The reaction AsH2C(CH3)3(g) + Cl* → AsHC(CH3)3* + HCl(g) (exchange with a surface group; the molecule's H atom bonds to the surface group's Cl atom, and the rest of the molecule stays on the surface) at a surface Ga atom on mixed-dimer GaP(001)-(2×4) surface, otherwise clean (next to one H-capped P atom, supercell area 2.36 nm²) was studied in r2SCAN+rVV10, where its TS bond length of the new H-Cl bond equals 1.51 Å, its TS bond length of the scissile As-H bond equals 1.92 Å and its TS bond length of the scissile Ga-Cl bond equals 2.81 Å.